With r2SCAN meta-GGA, we obtain for hexagonal NeHfCl3 (P6_3/mmc) a net magnetic moment of 0.0 μB/atom.
With r2SCAN meta-GGA, we obtain for AgCuBr2 (P-4m2) a net magnetic moment of 0.0 μB/atom.
Calculations on orthorhombic InAlN2 (Pna2_1) with r2SCAN meta-GGA yield a net magnetic moment of 0.0 μB/atom.
Calculations on trigonal Sr2Pd18Sb3P7 (P3m1) with r2SCAN meta-GGA yield a net magnetic moment of 0.0 μB/atom.
With r2SCAN meta-GGA, we obtain for cubic lead bromide (Fm-3m) a net magnetic moment of 0.0 μB/atom.
Calculations on rhombohedral Au2Se (R-3m) with r2SCAN+rVV10 yield a net magnetic moment of 0.0 μB/atom.
With r2SCAN meta-GGA, we obtain for tetragonal LiYCu2O4 (P4/mmm) a net magnetic moment of 0.0 μB/atom.
With r2SCAN meta-GGA, we obtain for tetragonal Ba2HfZrO6 (P4/mmm) a net magnetic moment of 0.0 μB/atom.
With r2SCAN+rVV10, we obtain for LiIn2Se3I (Cm) a net magnetic moment of 0.0 μB/atom.
With r2SCAN+rVV10, we obtain for orthorhombic Tl2TeSe2 (Imm2) a net magnetic moment of 0.0 μB/atom.
Calculations on orthorhombic ThB2C (Pmma) with DFT (PBEsol) yield a net magnetic moment of 0.0 μB/atom.
With r2SCAN meta-GGA, we obtain for WRuP (Pnma) a net magnetic moment of 0.0 μB/atom.